* Pd₃In₂Sb, (110)-oriented film, around 12 Å in thickness, indices relative to the ordered structure's axes, outermost In exchanged for Tl: optB88-vdW WF 4.50 eV
* Ta₂Ru₃IrAl₂ (110) surface in P4mm, 8.7 Å thick: HSE06 hybrid DFT WF 4.70 eV